According to DFT-r2SCAN, interstitial Se in Ba5Ga6O14 in Cmc21 (remark: for that concentration alone) has a binding energy (BE) of one additional Se atom of -1.76 eV. At the DFT-r2SCAN level, Se_i in scheelite-type YVO4 in I4_1/a (remark: with the framework broken) shows a binding energy (BE) of one additional Se atom of -5.79 eV. At the DFT-r2SCAN level, interstitial Se in Hf5CN4 in R-3m (remark: with one C atom pushed out of its site, sensitive to the k-mesh, with the framework broken) shows a binding energy (BE) of one additional Se atom of -7.06 eV. According to DFT-r2SCAN, interstitial Se in BaSiO3 in P212121 has a binding energy (BE) of one additional Se atom of -2.43 eV, a relaxation volume of one Se interstitial of 42.5 Å^3 and a difference in total cell magnetic moment (with minus without one interstitial Se atom) of 0.00 μ_B. At the DFT-r2SCAN level, interstitial Se in Nb2V2C3 in C2/m shows a binding energy (BE) of one additional Se atom of -3.04 eV, a relaxation volume of one Se interstitial of 19.5 Å^3 and a difference in total cell magnetic moment (with minus without one interstitial Se atom) of 0.00 μ_B. According to DFT-r2SCAN, Se_i in ordered Hf0.5Zr0.5N in R-3m (remark: with one N atom pushed out of its site, with the framework broken) has a binding energy (BE) of one additional Se atom of -7.46 eV.